DFT results

## zinc-blende gallium arsenide, osmium on the gallium site, q = 0, S = 1/2, approximately C_3v symmetry
r²SCAN on HSE06 geometries results
remark: sensitive to the k-mesh
total arsenic spin population: 0.28 electrons
total gallium spin population: 0.23 electrons
total osmium spin population: 0.50 electrons